Simulation summary

compound; theory; remark; φBn [eV]; φBp [eV]
Y(10-10) contact to monolayer WSi2N4; r2SCAN+rVV10 with HSE06 band edges; this method failed a lab check: a barrier's change between two contacts, against spectra; 0.0132; 2.68
P42/mnm IrO2(100) on C2/m Ga2O3(100); r2SCAN+rVV10 with HSE06 band edges; this method failed a lab check: a barrier's change between two metals on one substrate; 1.15; 3.02